{"formula": "ScTiMn4", "sg": "F-43m", "case": "point defect Hf_Sc, 1 out of 4", "xc": "PBEsol", "density of states within about 0.4 eV of the Fermi level [states/eV per atom]": 1.209, "spin polarisation near the Fermi level [%]": 20.13, "net spin moment of the cell [μB]": 6.985, "largest spin moment on one atom [μB]": 0.521}
{"formula": "MnAgZn", "sg": "P4/nmm", "case": "neutral point defect C_i, cell size N_atoms = 24", "xc": "HSE06", "density of states within about 0.4 eV of the Fermi level [states/eV per atom]": 0.302, "spin polarisation near the Fermi level [%]": -19.02, "net spin moment of the cell [μB]": 28.2, "largest spin moment on one atom [μB]": 3.868}